Simulation summary

Calculations on the Ba$_{2}$SrZn (1 1 0) surface [P4mm] (d$_{slab}$ = 5.7 Å) with r2SCAN yield a WF of 2.41 eV.
With vdW-DF2, we obtain for the Hf$_{4}$CN (1 1 0) surface [I4$_{1}$md] (d$_{slab}$ = 10.7 Å) a WF of 3.80 eV.
With optB88-vdW, we obtain for the Hf$_{3}$Ge$_{2}$ (1 0 1) surface [P4/mbm] (d$_{slab}$ = 8.1 Å) a WF of 3.98 eV.
With PBEsol, we obtain for the (010) surface of In2AlBSb4 [Cm] (6.4 Å film) a WF of 4.79 eV.
With r2SCAN, we obtain for the Pt$_{2}$AuAg$_{8}$ (1 0 0) surface [C2/m] (d$_{slab}$ = 21.0 Å) a WF of 4.88 eV.
With r2SCAN, we obtain for the MnPt$_{2}$Zn$_{8}$ (0 1 0) surface [Immm] (d$_{slab}$ = 10.5 Å) (remark: not the ground state) a WF of 4.39 eV.
With BEEF-vdW, we obtain for the SrIr$_{2}$CuGa$_{4}$ (11$\bar{2}$0) surface [R$\bar{3}$m] (d$_{slab}$ = 10.6 Å) a WF of 4.22 eV.
With HSE06, we obtain for the ScCoTiSi$_{2}$ (0 1 0) surface [C2/m] (d$_{slab}$ = 3.9 Å) a WF of 4.15 eV.
Calculations on the BaZnIn (0 1 0) surface [C2/m] (d$_{slab}$ = 5.0 Å) with LDA yield a WF of 2.03 eV.
With HSE06, we obtain for the Ni$_{7}$Zn$_{3}$ (1 1 0) surface [C2/m] (d$_{slab}$ = 10.3 Å) (remark: doubtful) a WF of 4.25 eV.
With r2SCAN, we obtain for the BaZn$_{2}$AsSb (1 0 0) surface [P4/nmm] (d$_{slab}$ = 9.7 Å) (remark: doubtful) a WF of 3.42 eV.
Calculations on a (001) thin film of Co$_{2}$Pt (thickness ~11 Å, Fe replacing the outermost Co atoms) with HISS (remark: doubtful: the cells may be in different spin or electronic states, so their differences needn't come from the stated change) yield a WF of 4.87 eV.
Calculations on the IrSbAs (0 0 1) surface [P2$_{1}$/c] (d$_{slab}$ = 5.9 Å) with HSE06 (remark: doubtful) yield a WF of 4.61 eV.
Calculations on the Pd$_{5}$Ag$_{4}$Zn (1 1 0) surface [P4/mmm] (d$_{slab}$ = 6.0 Å) with rev-vdW-DF2 yield a WF of 5.06 eV.
With vdW-DF3-opt2, we obtain for the TaAu$_{5}$ (10$\bar{1}$0) surface [P$\bar{6}$2m] (d$_{slab}$ = 17.1 Å) a WF of 5.44 eV.
Calculations on the (11-20) surface of Pd3AuSn6 [R-3m] (6.6 Å film) with rev-vdW-DF2 yield a WF of 4.49 eV.
Calculations on a (11-20) film of MgYPt4Al2 (about 9 Å thick (on the ordered crystal's own axes), with Zn for the outermost Mg) with PBEsol yield a WF of 4.63 eV.
Calculations on the TaNb$_{2}$C$_{2}$ (11$\bar{2}$0) surface [R$\bar{3}$m] (d$_{slab}$ = 4.7 Å) with PBEsol yield a WF of 3.67 eV.
Calculations on the Fe$_{8}$Ga (1 1 0) surface [I4/mmm] (d$_{slab}$ = 6.0 Å) with r2SCAN yield a WF of 4.71 eV.
With PBEsol, we obtain for the ordered Mg$_{0.5}$Zn$_{0.5}$Sc (1 1 0) surface [Fm$\bar{3}$m] (d$_{slab}$ = 4.8 Å) a WF of 3.75 eV.
Calculations on the InGa$_{3}$AsSb$_{3}$ (0 1 0) surface [Cm] (d$_{slab}$ = 8.3 Å) with PBEsol yield a WF of 4.40 eV.
With r2SCAN+SOC, we obtain for the ordered Ta$_{3}$W$_{0.5}$Mo$_{0.5}$ (1 0 0) surface [I4/mmm] (d$_{slab}$ = 4.6 Å) a WF of 4.66 eV.
Calculations on the Sc$_{3}$RuGa$_{2}$Al$_{3}$ (10$\bar{1}$0) surface [P$\bar{6}$2m] (d$_{slab}$ = 5.7 Å) with r2SCAN yield a WF of 3.40 eV.
With r2SCAN+SOC, we obtain for the TiNbVIr (1 1 0) surface [F$\bar{4}$3m] (d$_{slab}$ = 8.7 Å) a WF of 4.46 eV.
Calculations on the (110) surface of Ti2NbIn [Fm-3m] (6.9 Å film) with r2SCAN yield a WF of 4.35 eV.
With r2SCAN, we obtain for the HfV$_{6}$Ge$_{6}$ (10$\bar{1}$1) surface [P6/mmm] (d$_{slab}$ = 3.9 Å) a WF of 4.58 eV.
With HSE06, we obtain for the (11-20) surface of RhNi2Te6 [P-31m] (13.4 Å film) a WF of 5.08 eV.
Calculations on the Pd$_{2}$Au$_{6}$Al (1 1 0) surface [C2/m] (d$_{slab}$ = 11.6 Å) with HSE06 yield a WF of 4.76 eV.
With HISS, we obtain for a (311) thin film of PtAl$_{2}$ (platinum dialuminide) (with a thickness of about 7 Å) a WF of 4.52 eV.
With PBEsol, we obtain for the Pd$_{2}$Ni (0 1 0) surface [Immm] (d$_{slab}$ = 9.2 Å) a WF of 5.11 eV.
With r2SCAN, we obtain for the HfZrSn (0 0 1) surface [P4/nmm] (d$_{slab}$ = 7.9 Å) a WF of 3.65 eV.
Calculations on the NbIr$_{8}$ (1 0 0) surface [I4/mmm] (d$_{slab}$ = 8.2 Å) with LDA yield a WF of 4.49 eV.